Simulation summary

Task: estimate the DFT (PBEsol) result for the point defect Ga(Cu) in stannite CdCu2SiTe4 (on 1 of 8 sublattice sites) (remark: doubtful).
Answer: total magnetic moment per cell 0.456 Bohr magnetons and max. atomic spin moment ms 0.079 Bohr magnetons

Task: estimate the hybrid DFT (HSE06) result for the (101) facet of Al5CuRu4 (space group P4/mmm, No. 123) (d_slab = 11.8 Å) (remark: doubtful: it includes the strain energy of another functional's geometry).
Answer: surface energy σ 2.6 J/m2

Task: estimate the TASK result for the point defect Cl(P) (site 1 of 5) in BeP2 (space group C2/c, No. 15) (on 1 of 48 sublattice sites) (remark: doubtful: the moment doesn't fit the electron count, so bands are partly filled on this k-mesh).
Answer: total magnetic moment per cell 0.987 Bohr magnetons and max. atomic spin moment ms 0.184 Bohr magnetons

Q: What does r²SCAN+D4 give for Zn4CdO5 (space group I-4, No. 82)?
A: The average electron effective mass is 0.14 m_0.